Computed values

compound  symmetry  case  method  density of electronic states g(E) within roughly 0.4 eV on either side of the Fermi level [states/eV per atom]
NbSe2  P63/mmc  Si substituting for Se (site 2 of 2), 1 in 32  r²SCAN+rVV10+SOC  0.546